Sc5SbTe5 [C2/m], (001) surface, ending in half a plane of Te over ScTe
functional: r2SCAN+rVV10
WF: 4.2 eV

CaGa$_2$S$_4$ (calcium gallium sulfide) [No. 70], sulfur antisite on the gallium site, Wyckoff site 32h, x = 0.12, y = 0.26, z = 0.75
functional: r2SCAN with HSE06 band edges
emission bandwidth at 300 K for electron capture by a center of charge 0: 0.40 eV

(013) La$_3$CuO$_2$S$_3$ surface [No. 62], top layer O, then CuO
functional: r²SCAN
occupied surface-state level above the bulk VBM: 0.26 eV
mean in-plane tensile surface stress: 1.4 N/m

ZnSnP14 [Pnma], interstitial H, in the growth that favours it most
functional: r2SCAN with HSE06 band edges
charge-state +1 formation energy (E$_F$ at the VB maximum): 0.22 eV
charge-state 0 formation energy (E$_F$ at the VB maximum): 2.02 eV
charge-state -1 formation energy (E$_F$ at the VB maximum): 3.02 eV